Relaxed structures from a DFT study of Al on Zn's site next to Li on Zn's site in ZnO (P63mc)

They can include metastable forms, forms that only their symmetry keeps from distorting, and reference structures, such as a clean host or a free molecule. Many lattices were held, and may come from another functional. Learned potentials proposed many of the starting structures, and made any amorphous part.

A supercell with the defect (1 Al, 1 Li, 36 O and 34 Zn atoms), relaxed in r2SCAN:
72
Lattice="1.6177 -8.4059 -5.2115 -1.6177 8.4059 -5.2115 9.7063 0 -5.2115" pbc="T T T"
O 8.079 -0.933 -13.657
Zn 9.696 -1.869 -13.032
Zn 8.076 0.939 -13.035
O 8.085 -4.658 -11.061
O 6.447 -1.883 -11.054
O 4.848 0.94 -11.103
O 8.102 0.931 -11.053
O 6.468 3.734 -11.05
O 9.717 -1.842 -11.047
O 8.101 6.537 -11.045
Zn 6.476 -3.736 -10.421
Zn 9.705 -3.729 -10.431
Zn 1.635 -0.938 -10.415
Zn 4.852 -0.9 -10.369
Zn 8.069 -0.941 -10.421
Zn 3.261 1.857 -10.363
Zn 6.455 1.858 -10.382
Zn 4.848 4.678 -10.425
Zn 8.087 4.662 -10.42
O 8.087 -6.526 -8.472
O 3.228 -3.746 -8.445
O 6.469 -3.741 -8.449
O 9.718 -3.735 -8.449
O 1.612 -0.933 -8.43
O 4.85 -0.923 -8.429
O 8.098 -0.944 -8.445
O 0.012 1.849 -8.429
O 3.243 1.861 -8.426
O 6.461 1.859 -8.44
O 1.639 4.665 -8.427
O 4.838 4.678 -8.438
O 8.083 4.671 -8.441
Zn 6.476 -7.464 -7.849
Zn 1.605 -4.673 -7.807
Zn 4.851 -4.66 -7.821
Zn 8.095 -4.666 -7.815
Zn 9.713 -1.866 -7.815
Zn 3.265 -1.85 -7.829
Zn 6.444 -1.841 -7.832
Zn 1.662 0.938 -7.832
Li 4.846 0.938 -7.832
Zn 8.048 0.939 -7.832
Zn 0.009 3.728 -7.828
Zn 3.254 3.691 -7.832
Zn 6.456 3.696 -7.842
Zn 1.634 6.538 -7.815
Zn 4.835 6.548 -7.825
O 3.255 -7.472 -5.85
O 4.858 -4.69 -5.859
O 1.622 -4.676 -5.825
O 3.233 -1.875 -5.839
O 6.459 -1.852 -5.839
O 8.072 0.936 -5.837
O 1.761 1.018 -5.773
O 4.705 1.025 -5.75
O 3.233 3.569 -5.774
O 0.01 3.725 -5.844
O 1.638 6.517 -5.835
Zn 4.843 -0.896 -5.254
Zn 6.439 1.868 -5.254
Zn 1.618 -6.553 -5.206
Zn 3.249 -3.743 -5.204
Zn 1.631 -0.938 -5.209
Zn 8.091 -0.937 -5.216
Zn -0.006 1.867 -5.203
Al 3.246 1.862 -5.219
Zn 1.614 4.664 -5.204
O 3.221 1.879 -3.415
O 4.844 -0.919 -3.262
O 1.632 -0.925 -3.235
O 0.006 1.861 -3.232
Zn 1.616 0.936 -2.601

A supercell with the defect (1 Al, 1 Li, 36 O and 34 Zn atoms), relaxed in HSE06:
72
Lattice="1.6177 -8.4059 -5.2115 -1.6177 8.4059 -5.2115 9.7063 0 -5.2115" pbc="T T T"
O 8.079 -0.934 -13.656
Zn 9.697 -1.87 -13.032
Zn 8.081 0.937 -13.036
O 8.085 -4.657 -11.059
O 6.449 -1.882 -11.053
O 4.849 0.939 -11.105
O 8.105 0.932 -11.052
O 9.718 -1.842 -11.045
O 6.467 3.735 -11.049
O 8.098 6.538 -11.044
Zn 6.478 -3.736 -10.419
Zn 9.706 -3.728 -10.43
Zn 1.633 -0.937 -10.417
Zn 4.852 -0.901 -10.371
Zn 8.071 -0.939 -10.422
Zn 3.262 1.855 -10.368
Zn 6.456 1.858 -10.383
Zn 4.847 4.678 -10.426
Zn 8.085 4.664 -10.42
O 8.089 -6.527 -8.469
O 3.228 -3.745 -8.444
O 6.469 -3.74 -8.447
O 9.717 -3.735 -8.447
O 1.61 -0.931 -8.43
O 4.85 -0.922 -8.43
O 8.097 -0.944 -8.445
O 0.015 1.849 -8.429
O 3.247 1.859 -8.43
O 6.461 1.859 -8.439
O 1.639 4.663 -8.426
O 4.838 4.676 -8.437
O 8.083 4.67 -8.44
Zn 6.48 -7.467 -7.852
Zn 1.605 -4.672 -7.807
Zn 4.851 -4.658 -7.824
Zn 8.094 -4.667 -7.815
Zn 9.71 -1.867 -7.815
Zn 3.264 -1.846 -7.831
Zn 6.442 -1.839 -7.832
Zn 1.667 0.939 -7.835
Li 4.848 0.938 -7.837
Zn 8.046 0.938 -7.832
Zn 0.009 3.728 -7.829
Zn 3.255 3.687 -7.834
Zn 6.456 3.696 -7.842
Zn 1.634 6.535 -7.814
Zn 4.836 6.546 -7.825
O 3.255 -7.472 -5.853
O 4.857 -4.689 -5.86
O 1.621 -4.676 -5.825
O 3.231 -1.875 -5.839
O 6.456 -1.851 -5.837
O 8.071 0.937 -5.836
O 1.763 1.019 -5.77
O 3.233 3.569 -5.772
O 0.007 3.727 -5.843
O 1.636 6.517 -5.834
O 4.704 1.026 -5.745
Zn 4.839 -0.896 -5.253
Zn 6.439 1.87 -5.252
Zn 1.619 -6.553 -5.209
Zn 3.249 -3.744 -5.206
Zn 1.633 -0.937 -5.208
Zn 8.087 -0.936 -5.216
Zn -0.005 1.871 -5.203
Al 3.247 1.863 -5.218
Zn 1.612 4.663 -5.203
O 3.221 1.878 -3.415
O 4.844 -0.922 -3.26
O 1.631 -0.928 -3.233
O 0.004 1.861 -3.231
Zn 1.613 0.934 -2.606

A supercell with the defect (1 Al, 1 Li, 36 O and 34 Zn atoms), relaxed in PBEsol:
72
Lattice="1.6177 -8.4059 -5.2115 -1.6177 8.4059 -5.2115 9.7063 0 -5.2115" pbc="T T T"
O 8.08 -0.934 -13.659
Zn 9.697 -1.87 -13.032
Zn 8.078 0.936 -13.035
O 8.085 -4.658 -11.062
O 6.45 -1.881 -11.056
O 4.848 0.94 -11.097
O 8.103 0.931 -11.054
O 6.467 3.735 -11.051
O 9.717 -1.843 -11.048
O 8.099 6.538 -11.046
Zn 6.478 -3.734 -10.42
Zn 9.706 -3.728 -10.431
Zn 1.633 -0.937 -10.415
Zn 4.853 -0.904 -10.371
Zn 8.071 -0.939 -10.42
Zn 3.259 1.857 -10.362
Zn 6.458 1.859 -10.382
Zn 4.848 4.678 -10.424
Zn 8.086 4.664 -10.42
O 8.087 -6.528 -8.468
O 3.227 -3.747 -8.445
O 6.47 -3.743 -8.449
O 9.716 -3.735 -8.45
O 1.612 -0.932 -8.431
O 4.852 -0.928 -8.433
O 8.096 -0.944 -8.445
O 0.01 1.85 -8.432
O 3.243 1.861 -8.424
O 6.465 1.861 -8.442
O 1.636 4.667 -8.43
O 4.839 4.677 -8.438
O 8.084 4.671 -8.442
Zn 6.478 -7.466 -7.844
Zn 1.605 -4.674 -7.807
Zn 4.85 -4.658 -7.82
Zn 8.095 -4.667 -7.814
Zn 9.711 -1.866 -7.815
Zn 3.265 -1.849 -7.832
Zn 6.444 -1.844 -7.831
Zn 1.66 0.94 -7.835
Li 4.851 0.935 -7.832
Zn 8.049 0.939 -7.832
Zn 0.008 3.728 -7.83
Zn 3.251 3.693 -7.835
Zn 6.458 3.696 -7.842
Zn 1.633 6.538 -7.814
Zn 4.838 6.546 -7.825
O 3.255 -7.471 -5.85
O 4.857 -4.689 -5.858
O 1.621 -4.676 -5.827
O 3.233 -1.874 -5.842
O 6.457 -1.852 -5.839
O 8.072 0.937 -5.839
O 1.753 1.014 -5.778
O 4.715 1.02 -5.752
O 3.233 3.58 -5.779
O 0.008 3.727 -5.846
O 1.636 6.518 -5.836
Zn 1.618 -6.552 -5.208
Zn 3.248 -3.743 -5.206
Zn 1.632 -0.938 -5.209
Zn 4.842 -0.897 -5.248
Zn 8.089 -0.935 -5.216
Zn -0.007 1.869 -5.203
Al 3.248 1.862 -5.218
Zn 6.442 1.87 -5.247
Zn 1.612 4.665 -5.203
O 3.221 1.878 -3.403
O 4.845 -0.921 -3.258
O 1.63 -0.927 -3.235
O 0.006 1.86 -3.233
Zn 1.614 0.934 -2.601

A supercell with the defect (1 Al, 1 Li, 36 O and 34 Zn atoms), relaxed in RPBE:
72
Lattice="1.6177 -8.4059 -5.2115 -1.6177 8.4059 -5.2115 9.7063 0 -5.2115" pbc="T T T"
O 8.077 -0.932 -13.656
Zn 9.693 -1.875 -13.034
Zn 8.072 0.942 -13.037
O 8.082 -4.653 -11.064
O 6.437 -1.877 -11.053
O 4.848 0.943 -11.107
O 8.096 0.936 -11.053
O 9.715 -1.839 -11.047
O 6.466 3.729 -11.048
O 8.104 6.536 -11.044
Zn 6.47 -3.733 -10.423
Zn 9.704 -3.727 -10.432
Zn 1.639 -0.937 -10.416
Zn 4.851 -0.888 -10.351
Zn 8.064 -0.94 -10.425
Zn 6.451 1.855 -10.367
Zn 4.847 4.679 -10.426
Zn 8.089 4.659 -10.423
Zn 3.267 1.853 -10.342
O 8.085 -6.524 -8.484
O 3.23 -3.744 -8.443
O 6.465 -3.736 -8.448
O 9.717 -3.736 -8.448
O 1.61 -0.939 -8.429
O 4.85 -0.883 -8.407
O 8.098 -0.945 -8.447
O 0.017 1.844 -8.427
O 3.274 1.839 -8.402
O 6.427 1.837 -8.42
O 1.644 4.663 -8.424
O 4.837 4.681 -8.437
O 8.079 4.662 -8.441
Zn 6.475 -7.46 -7.852
Zn 1.606 -4.674 -7.805
Zn 4.852 -4.669 -7.82
Zn 8.092 -4.666 -7.816
Zn 9.715 -1.865 -7.815
Zn 3.271 -1.847 -7.833
Zn 6.44 -1.836 -7.835
Zn 1.668 0.933 -7.831
Li 4.849 0.937 -7.801
Zn 8.042 0.939 -7.836
Zn 0.01 3.726 -7.832
Zn 3.258 3.683 -7.83
Zn 6.451 3.687 -7.846
Zn 1.641 6.539 -7.815
Zn 4.829 6.553 -7.826
O 4.859 -4.699 -5.856
O 3.263 -7.468 -5.848
O 1.623 -4.677 -5.822
O 3.233 -1.877 -5.841
O 6.459 -1.852 -5.841
O 8.072 0.937 -5.84
O 1.759 1.017 -5.775
O 4.702 1.029 -5.793
O 3.233 3.571 -5.777
O 0.012 3.725 -5.846
O 1.647 6.521 -5.833
Zn 4.843 -0.886 -5.269
Zn 6.434 1.867 -5.268
Zn 1.62 -6.556 -5.207
Zn 3.253 -3.744 -5.203
Zn 1.632 -0.935 -5.21
Zn 8.092 -0.937 -5.216
Zn -0.004 1.864 -5.206
Al 3.248 1.861 -5.231
Zn 1.618 4.665 -5.206
O 3.224 1.877 -3.427
O 4.844 -0.913 -3.276
O 1.635 -0.926 -3.233
O 0.004 1.858 -3.231
Zn 1.623 0.939 -2.601
